gaseous 1,3-cyclohexadiene (chd), C atom (bonded to H and 2 C; C-C 1.34 to 1.46 Å; one of 2 alike), isolated molecule | r2SCAN+rVV10 | bond distance R(C–H) 1.08 Å
Al/Rh-terminated RhAl(110) with adsorbed CH₃N(CH₂)CH₂ | rev-vdW-DF2 (remark: this method missed its lab check) | ΔE_form with CH₄, NH₃ and H₂ gases as the energy reference 2.52 eV